Simulation summary

At the DFT (PBE) level, NdSH (P4/nmm) shows a V/N of 16.6 Å^3/atom.